Calculated properties

[hybrid DFT (HSE06)] (100) uranium trioxide surface (P212121), d_slab = 5.2 Å: computed energy gap = 4.05 eV; vs observed: bulk UO3 (phase not stated): band gap 2.3 eV
[DFT (r2SCAN)] (110) ScV2 surface (I4/mmm), d_slab = 6.7 Å: computed energy gap = 0.00 eV
[DFT (r2SCAN)] (10-10) CrRu2 surface (P63/mmc), d_slab = 10.7 Å (remark: doubtful): computed energy gap = 0.00 eV
[DFT (r2SCAN)] (001) Rb2CaBr4 surface (C2/m), d_slab = 8.1 Å: computed energy gap = 4.70 eV